Crystal	Symmetry	Method	Result
Ho₃ScO₆	R3̄	HSE	electronic permittivity 3.65; lowest optical vibration at Γ 88 cm⁻¹; highest vibration at Γ, with the longitudinal shift 651 cm⁻¹
CuBC₄N₄	P4̄3m	r²SCAN	electronic permittivity 3.14
Sr₂MgWO₆	I4/m	r²SCAN	electronic permittivity 4.05; lowest optical vibration at Γ 26 cm⁻¹; highest vibration at Γ, with the longitudinal shift 853 cm⁻¹
Cs₂W(O₂)₄	P2₁/c	r2SCANh	electronic permittivity 2.60; lowest optical vibration at Γ 30 cm⁻¹; highest vibration at Γ, with the longitudinal shift 957 cm⁻¹